DFT results

Calculations on the C_{N}-H_{i} complex in w-aluminum nitride (charge +1, spin 1/2, about Cs symmetry, nucleus: C with 1 H at 1.10 Å and 4 Al at 2.00 to 2.22 Å, part of the defect and with the most spin) with HSE06 yield a ¹³C hyperfine tensor eigenvalue with the smallest absolute value of -14.8 MHz, an intermediate-magnitude principal value of the ¹³C hyperfine tensor of -16.5 MHz, a ¹³C hyperfine principal value Azz (largest in magnitude) of 150 MHz and a core contribution to A_iso(¹³C) of -61.9 MHz.